First-principles data

Within r²SCAN+rVV10, the reaction N-H* + RuO4 → N-RuO3(OH)* on β-Si3N4(0001) with 6.0 OH/nm² and 6.0 NH/nm² (slab cell with a surface area of 1.50 nm²) (remark: the slab has a lower form) is found to have a Bader charge of the reacting N atom at the transition state of -2.06 e, a Bader charge of the reacting H atom at the transition state of 0.61 e, a Bader charge of the reacting Ru atom at the transition state of 2.34 e and a Bader charge of the reacting O atom at the transition state of -0.97 e.